{"formula": "Ag2MoBr6", "sg": "R-3", "case": "sheet, 1 layer", "xc": "rVV10", "formation energy [eV/atom]": -0.60}
{"formula": "monoclinic ordered ZrTe₀.₅Se₁.₅", "sg": "Cm", "xc": "vdW-DF3-opt2", "formation energy [eV/atom]": -1.14}
{"formula": "rhombohedral BaPtAl₂", "sg": "R3m", "xc": "rMS-RPBEl", "remark": "doubtful: it includes the strain energy of another functional's geometry", "formation energy [eV/atom]": -0.70}
{"formula": "tetragonal CoNi₃", "sg": "P4/mmm", "xc": "DFT-PBEsol", "formation energy [eV/atom]": -0.01}
{"formula": "trigonal Sn₂Se₃", "sg": "P3̄m1", "case": "two-dimensional crystal, number of layers: 1", "xc": "PET-OMat-S (machine-learned potential)", "remark": "doubtful: it includes the strain energy of another functional's geometry", "formation energy [eV/atom]": -0.37}
{"formula": "rhombohedral NiCuSn₆", "sg": "R3̄", "xc": "DFT-r2SCAN", "formation energy [eV/atom]": 0.10}
{"formula": "rhombohedral CaScSe₂", "sg": "R3̄m", "xc": "DFT-PBEsol", "formation energy [eV/atom]": -1.84}
{"formula": "orthorhombic BeSiN₂", "sg": "Pna2₁", "xc": "SCAN", "remark": "doubtful: it includes the strain energy of another functional's geometry", "formation energy [eV/atom]": -1.47}
{"formula": "orthorhombic CuHgSI", "sg": "Pna2₁", "xc": "r2SCAN+SOC", "remark": "doubtful: it includes the strain energy of another functional's geometry", "formation energy [eV/atom]": -0.36}
{"formula": "rhombohedral CsSrBr₃", "sg": "R3c", "xc": "DFT-PBEsol", "formation energy [eV/atom]": -2.15}
{"formula": "TaMn2Si", "sg": "Fm-3m", "xc": "DFT-PBEsol", "formation energy [eV/atom]": -0.48}
{"formula": "PtSeTe", "sg": "P21/m", "xc": "AM05", "remark": "doubtful: it includes the strain energy of another functional's geometry", "formation energy [eV/atom]": -0.27}